Computed values

## CH3CH2I adsorbed on Ru(0001) precovered with 1.3 dmpd per nm², 1.59 nm² cell, dmpd: 2,4-dimethylpentadienyl
rev-vdW-DF2 results
smallest bond length between I of the adsorbate and Ru of the surface: 2.69 Å
intramolecular C–H bond length of the adsorbed species: 1.10 Å
intra-adsorbate C–C bond length: 1.50 Å
intramolecular C–I bond length of the adsorbed species: 2.31 Å